DFT results

Formula, Space group, Case, Theory, Remark, Result
Li31GdPO8Cl15, "P4mm, #99", -, r2SCAN meta-GGA, the magnetic order is undecided, net spin moment 0.12 μB/atom
ScTaAl2, "P4/mmm, #123", -, r2SCAN meta-GGA, the magnetic order is undecided, maximum local magnetic moment 0.36 Bohr magnetons; magnetization 0.00 T; Fermi-level spin polarization magnitude 0.00 %; energetic preference for ferromagnetism over the lowest-lying alternative ordering -1 meV per magnetic atom
NaLiSn3O7, P-1, -, G0W0@r2SCAN (with r2SCAN's spin-orbit coupling added), -, theoretical minimum direct band gap (G0W0+SOC) 4.89 eV; theoretical G₀W₀+SOC gap difference Eg(direct) − Eg(fundamental) 0.09 eV
MnPtB, Cmcm, (150) surface, r2SCAN meta-GGA, -, vacuum work function 4.84 eV
Sc15N17, P4/nmm, -, r2SCAN+rVV10, -, mass density 4.05 g/cm^3; decomposition energy ΔEd (compound minus competing phases) 22 meV per atom; cohesive energy Ec 6.62 eV per atom
alpha-PtO2, P-3m1, -, HSE06 hybrid DFT, -, theoretical smallest valence-to-conduction band separation at the same k-point 3.60 eV
Co5Ni2Pt5, P-1, -, r2SCAN meta-GGA, -, B0 215 GPa
Mn2Ti2F15, "C2, #5", (100) surface plane, r2SCAN+U+rVV10, -, surface energy γ 0.38 J/m2